Compound & Space group & Case & Method & Result \\
\hline
bixbyite yttria & - & fluorine-for-oxygen substitution & HSE06 hybrid DFT & net spin moment (charge +1) 0 μB; net spin moment (charge -1) 0 μB \\
Mn$_3$SiO$_4$F$_2$ (210) & Pnma & terminated by Mn over F (out of OF), O (out of OF) and MnSiO$_2$, from the bulk band edges & r2SCAN+U & electron affinity 2.08 eV \\